Calculated properties

sX-LDA run on MgCd2O3 (space group Cmc21) finished: calculated band gap = 2.11 eV
PBEsol run on Mg3RhPt2 (space group P-3m1), (10-10) surface, 7.6 Å film finished: calculated band gap = 0.00 eV
r2SCAN run on BaGaAlTe4 (100) (space group P4/nbm), 8.4 Å thick film finished: calculated band gap = 2.02 eV
PBEsol run on Pd6InSn (space group P-6m2) finished: calculated band gap = 0.00 eV
PBEsol+DMFT run on MnFeCo3Ni3 (space group C2/m) finished: calculated band gap = 0.00 eV
LDA run on K2CdSnS4 (space group I-4) finished: calculated band gap = 1.77 eV [measured: K2CdSnS4 (monoclinic): band gap 2.2 eV]
HSE06 run on TiAu2 (space group I4/mmm) finished: calculated band gap = 0.00 eV
HSE06 run on KI2 (space group C2/m) finished: calculated band gap = 2.79 eV
LDA run on PbMgAsO4Cl (space group C2/c) finished: calculated band gap = 3.02 eV
HSE06 run on V18Cu2NiP3 (space group P3) finished: calculated band gap = 0.00 eV
HSE06 run on Au5CuBi4 (110) (space group I4), 12.1 Å thick film finished: calculated band gap = 0.00 eV
HSE06 run on Mg2RuIn (0001) (space group P63/mmc), 16.7 Å thick film finished: calculated band gap = 0.00 eV
HSE06 run on BaCuAlSi2 (space group I-4m2) finished: calculated band gap = 0.00 eV
LDA run on Pb2HfZrO6 (space group R-3) finished: calculated band gap = 2.69 eV
optPBE-vdW run on HoRu2Si2 (100) (space group I4/mmm), 4.1 Å thick film finished: calculated band gap = 0.00 eV
HISS run on ScAu2Si (space group Cmcm) finished: calculated band gap = 0.00 eV
r²SCAN+SOC run on BaNbRhAs2 (space group I-4m2) finished: calculated band gap = 0.00 eV
HSE06 run on LaFe2Si (11-20) (space group R3m), 7.8 Å thick film finished: calculated band gap = 0.00 eV
vdW-DF-cx+SOC run on BaCaSrFeO6 (space group I-4) finished: calculated band gap = 0.00 eV
r2SCAN run on Tl2CdGeSe4 (space group I-42m), (001) surface, 10.0 Å film finished: calculated band gap = 0.00 eV [measured: bulk Tl2CdGeSe4 (tetragonal, I-42m): band gap 1.71 eV]
r²SCAN0 run on Sc4SiGe3O14 (space group R-3m) finished: calculated band gap = 6.62 eV
HSE06 run on Cd2Sn4SeS5 (space group Amm2) finished: calculated band gap = 0.00 eV
HSE06 run on ScZrRuCo (110) (space group P4mm), 4.5 Å thick film finished: calculated band gap = 0.00 eV
PBEsol run on Sr2As (100) (space group I4/mmm), 9.5 Å thick film finished: calculated band gap = 0.00 eV
HSE03 run on ScZr2Fe (space group Pnma), (100) surface, 9.4 Å film finished: calculated band gap = 0.00 eV
HSE06+D3(BJ) run on TaSiTe (space group P4/nmm), sheet, 3 layers finished: calculated band gap = 0.00 eV
HSE06 run on Bi3AsS3 (space group P21/m) finished: calculated band gap = 0.95 eV
WC run on K3WS4 (001) (space group I-43m), 7.6 Å thick film finished: calculated band gap = 0.00 eV
HSE06 run on AuBi (110) (space group Fm-3m), 10.3 Å thick film finished: calculated band gap = 0.00 eV
HSE06 run on Cu3In (space group P63/mmc) finished: calculated band gap = 0.00 eV
HISS run on PdCu4Ni2 (space group P-1) finished: calculated band gap = 0.00 eV
r2SCAN run on InCrS3 (space group Cmc21), ultrathin sheet, thickness 1 layer finished: calculated band gap = 1.59 eV